Calculated properties

We ran HSE06 on cubic Cs₃RhH₆ (No. 225) and found that its mass per unit volume is 4.433 g/cm3, its ⟨d_NN⟩ is 2.115 angstrom, its lattice parameter along the a axis is 9.128 angstrom and its mean radius of the first coordination shell around the hydrogen site is 1.670 angstrom.
When cubic molybdenum monocarbide (MoC) (No. 216) is calculated with r²SCAN, the mass per unit volume is 7.016 g/cm3, the ⟨d_NN⟩ is 2.025 angstrom, the lattice parameter along the a axis is 4.676 angstrom and the shortest Mo–X distance (X any atom) is 2.025 angstrom. Experiment gives MoC (phase not stated) a density of 8.88 g/cm³ (X-ray).
When TiSeO5 (C2/c) is calculated with r²SCAN, the mass per unit volume is 3.642 g/cm3, the ⟨d_NN⟩ is 1.704 angstrom, the lattice parameter along the a axis is 6.838 angstrom, the lattice parameter b is 8.537 angstrom, the cell length c is 7.085 angstrom and the lattice parameter β (conventional cell) is 114.2 °.
We ran r²SCAN on tetragonal KBiNb₂O₆ (No. 121) and found that its mass per unit volume is 6.789 g/cm3, its ⟨d_NN⟩ is 2.148 angstrom, its lattice parameter along the a axis is 5.656 angstrom, its cell length c is 8.101 angstrom and its mean distance between the bismuth site and the 4 closest atoms is 2.579 angstrom.
When tetragonal Li₂PbCrO₄ (No. 121) is calculated with HSE06, the mass per unit volume is 5.788 g/cm3, the ⟨d_NN⟩ is 1.928 angstrom, the lattice parameter along the a axis is 5.265 angstrom, the cell length c is 6.977 angstrom and the mean distance between the lead site and the 8 closest atoms is 2.677 angstrom.
We ran r²SCAN on orthorhombic lead(IV) sulfide (PbS₂) (No. 62) and found that its mass per unit volume is 5.505 g/cm3, its ⟨d_NN⟩ is 2.360 angstrom, its lattice parameter along the a axis is 12.24 angstrom, its lattice parameter b is 5.163 angstrom, its cell length c is 5.180 angstrom and its mean radius of the first coordination shell around the sulfur site is 2.737 angstrom.
We ran PBEsol on tetragonal antimony (Sb) (No. 123) and found that its mass per unit volume is 7.036 g/cm3, its ⟨d_NN⟩ is 3.047 angstrom, its lattice parameter along the a axis is 3.071 angstrom, its cell length c is 3.047 angstrom and its mean distance between the antimony site and the 6 closest atoms is 3.063 angstrom. When Sb (antimony, A7 (arsenic type), R-3m) is measured, the density is 6.7 g/cm³.
We ran r²SCAN on tetragonal Ru₈Co (No. 139) and found that its mass per unit volume is 11.52 g/cm3, its ⟨d_NN⟩ is 2.621 angstrom, its lattice parameter along the a axis is 9.557 angstrom, its cell length c is 2.739 angstrom and its mean distance between the ruthenium site and the 8 closest atoms is 2.640 angstrom.
When rhombohedral SrNiSb₂O₆ (No. 146) is calculated with PBEsol, the mass per unit volume is 5.749 g/cm3, the ⟨d_NN⟩ is 2.035 angstrom, the lattice parameter along the a axis is 5.402 angstrom, the cell length c is 16.66 angstrom and the mean distance between the nickel site and the 6 closest atoms is 2.099 angstrom.
When rhombohedral Ga₃Al₄P₆Sb (No. 160) is calculated with r²SCAN, the mass per unit volume is 3.448 g/cm3, the ⟨d_NN⟩ is 2.380 angstrom, the lattice parameter along the a axis is 3.930 angstrom, the cell length c is 67.48 angstrom and the mean distance between the antimony site and the 4 closest atoms is 2.551 angstrom.
We ran r²SCAN on triclinic ZrTa₃Pt₂Ge₄ (No. 1) (P1 atomic arrangement with 50% mixed pairs) and found that its mass per unit volume is 12.94 g/cm3, its ⟨d_NN⟩ is 2.557 angstrom, its lattice parameter along the a axis is 5.571 angstrom, its lattice parameter b is 6.940 angstrom and its cell length c is 9.449 angstrom.
We ran PBEsol on BeSn2HgSe4 (P2/m) and found that its mass per unit volume is 7.059 g/cm3, its ⟨d_NN⟩ is 2.669 angstrom, its lattice parameter along the a axis is 6.708 angstrom, its lattice parameter b is 4.027 angstrom, its cell length c is 7.009 angstrom and its lattice parameter β (conventional cell) is 108.6 °.
When tetragonal CoInGe (No. 129) is calculated with PBEsol, the mass per unit volume is 8.420 g/cm3, the ⟨d_NN⟩ is 2.523 angstrom, the lattice parameter along the a axis is 4.081 angstrom, the cell length c is 5.834 angstrom and the mean distance between the indium site and the 10 closest atoms is 2.844 angstrom.
When tetragonal Mo₈Co (No. 139) is calculated with r²SCAN, the mass per unit volume is 10.01 g/cm3, the ⟨d_NN⟩ is 2.688 angstrom, the lattice parameter along the a axis is 9.347 angstrom, the cell length c is 3.139 angstrom and the mean distance between the cobalt site and the 8 closest atoms is 2.689 angstrom.
When tetragonal FeCu₂Al₄ (No. 139) is calculated with r²SCAN, the mass per unit volume is 5.039 g/cm3, the ⟨d_NN⟩ is 2.443 angstrom, the lattice parameter along the a axis is 4.049 angstrom, the cell length c is 11.69 angstrom and the shortest Cu–X distance (X any atom) is 2.509 angstrom.
We ran r²SCAN on rhombohedral Ga₇AlN₂Sb₆ (No. 160) and found that its mass per unit volume is 5.407 g/cm3, its ⟨d_NN⟩ is 2.393 angstrom, its lattice parameter along the a axis is 4.119 angstrom, its cell length c is 79.85 angstrom and its mean distance between the nitrogen site and the 4 closest atoms is 2.283 angstrom.